Calculated properties

Within DFT (r2SCAN), Ag$_3$ScP$_2$O$_8$ (C2/m) is found to have an energy separation between the two highest valence bands of 0.38 eV. tantalum dioxide (I4$_1$/a) was studied in DFT (r2SCAN), where its energy separation between the two highest valence bands equals 0.00 eV. Fr(NH3)NH2 (Pnma) was studied in DFT (r2SCAN), where its energy separation between the two highest valence bands equals 0.00 eV. Within DFT (r2SCAN), the silver copper indium sulfide AgCuIn$_2$S$_4$ (I$\bar{4}$2m) is found to have an energy separation between the two highest valence bands of 0.00 eV.